{"formula": "baddeleyite (ZrO₂)", "case": "scandium–hydrogen defect pair (Sc_Zr–Hᵢ), q = 0", "xc": "r2SCAN", "Bader charge of O (one atom 1.3 Å from the defect's centre) [e]": -1.36, "Bader charge of O (one atom 1.6 Å from the defect's centre) [e]": -1.32, "Bader charge of O (one atom 2.2 Å from the defect's centre) [e]": -1.30, "Bader charge of O (one atom 2.5 Å from the defect's centre) [e]": -1.35, "Bader charge of O (one atom 2.8 Å from the defect's centre) [e]": -1.35, "Bader charge of Zr (one atom 2.9 Å from the defect's centre) [e]": 2.65}
{"formula": "hydroxyl-terminated α-Al₂O₃(0001) at a bridging OH coverage of 15.3 nm⁻²", "case": "O atom (in CH3AlClO3; bonded to 2 O) of the adsorbed product of the step O-AlMeCl* + O3 → O-AlCl(CH2-OOOH)* (earlier: AlMe2Cl monomer binds at O-H and loses Me as CH4), adsorbed at an areal density of 0.73/nm²", "xc": "r2SCAN on r2SCAN+rVV10 geometries", "remark": "the product may have lower forms", "Bader charge of O (ground state) [e]": -0.04}
{"formula": "hexagonal La₂O₃", "sg": "P-3m1, #164", "case": "fluorine–strontium defect pair (F_O–Sr_La), charge 0, on the O site with 6 La at 2.73 Å, atom: O with 3 La at 2.33 to 2.42 Å and 1 Sr at 2.40 Å, 2.4 Å from the defect", "xc": "r2SCAN", "Bader charge of O (ground state) [e]": -1.38, "change in the Bader charge of O (from the perfect crystal) [e]": -0.02}
{"formula": "hydroxylated (001) face of anatase-phase TiO₂ bearing 4.7 terminal OH groups per square nanometer", "case": "surface O atom (bonded to H and Ti, and to C of the adsorbate; donating an H bond to O; 0.3 Å above the adsorbate-free surface's top heavy atom) beside intact adsorbed butanal, adsorbed at an areal density of 0.78/nm²", "xc": "r2SCAN on r2SCAN+rVV10 geometries", "remark": "the real surface's full reconstruction is left out; at best metastable, as a reacted form is lower; a bond of the surface opens", "Bader charge of O (ground state) [e]": -1.22, "Bader charge of O (with the core hole, counting its charge) [e]": -0.77}
{"formula": "clean β-Ga₂O₃(010) surface", "case": "surface O atom (bonded to 2 Ga, and to Si of the adsorbate; 0.1 Å above the adsorbate-free surface's top heavy atom; O-Ga 1.90 to 2.23 Å, O-adsorbate Si 1.63 Å) beside reacted SiH(NMe2)3 (split into C4H12N2Si (on Ga and O), H (on Ga) and C2H6N (on Ga)), adsorbed at an areal density of 0.73/nm²", "xc": "r2SCAN on r2SCAN+rVV10 geometries", "remark": "the surface is metastable, as it has a lower form; other products may be lower", "Bader charge of O (ground state) [e]": -1.49, "Bader charge of O (with the core hole, counting its charge) [e]": -0.89}